Computed values

Measurements on Ti3In (P63/mmc) find a = 5.85 Å (Ni3Sn type).
Q: What does r²SCAN give for Ni3Sn-type Ti3In?
A: The density is 5.959 g/cm³, the mean nearest-neighbour distance is 2.929 angstrom, the lattice constant a is 5.903 angstrom, the c lattice constant is 4.773 angstrom and the ⟨dNN⟩ (In site, 12-fold coordination) is 2.945 angstrom.

As measured, In2Te3 (R-3m) has a = 4.27, c = 29.65 Å (tetradymite type, high-pressure phase). As measured, In2Te3 (sphalerite, F-43m) has a density of 5.8 g/cm³ (high-temperature form).
Task: estimate the PBE+D3(BJ) result for rhombohedral In2Te3 in R-3m, No. 166.
Answer: density 6.823 g/cm³, mean nearest-neighbour distance 2.950 angstrom, lattice constant a 4.286 angstrom, c lattice constant 28.11 angstrom and ⟨dNN⟩ (In site, 6-fold coordination) 3.016 angstrom

In experiments on Pd2Al3 (P-3m1), the density is 6.132 g/cm³ (X-ray) and a = 4.216, c = 5.166 Å (hexagonal, X-ray diffraction).
Task: estimate the GGA-PBEsol result for delta-Pd2Al3 in P-3m1.
Answer: density 6.183 g/cm³, mean nearest-neighbour distance 2.532 angstrom, lattice constant a 4.200 angstrom, c lattice constant 5.164 angstrom and average Al-site bond length (first coordination sphere) 2.743 angstrom

Task: estimate the GGA-PBEsol result for orthorhombic Hf3TiN2 in Amm2, No. 38.
Answer: density 11.85 g/cm³, mean nearest-neighbour distance 2.149 angstrom, lattice constant a 3.172 angstrom, unit cell dimension b 7.485 angstrom, c lattice constant 7.219 angstrom and ⟨dNN⟩ (Ti site, 3-fold coordination) 2.096 angstrom